Calculated properties

crystal, space group, method, remark, bulk over shear modulus, longitudinal sound speed [km/s], transverse sound speed [km/s], mean sound speed [km/s], Debye temperature [K], minimum lattice thermal conductivity [W/(m K)]
FeCu2Al3, "P4/mmm, No. 123", DFT-r2SCAN, "metallic, and in good metals electrons carry most of the heat", 1.49, 6.60, 3.93, 4.35, 558, 1.5